Calculated properties

We ran LDA on CoZn6Pd (space group P4/mmm) (at 20 GPa) and found that its electronic density of states near the Fermi level (within about 0.2 eV) is 0.456 states/eV per atom. When tetragonal V3Cr5 (space group P4/mmm) is calculated with PBEsol, the electronic density of states near the Fermi level (within about 0.2 eV) is 0.610 states/eV per atom. When Ti4CdSb (space group P-6m2) is calculated with optB88-vdW, the electronic density of states near the Fermi level (within about 0.2 eV) is 1.050 states/eV per atom. When trigonal Sr6IrO (space group P-31m) is calculated with r2SCAN+rVV10, the electronic density of states near the Fermi level (within about 0.2 eV) is 0.621 states/eV per atom.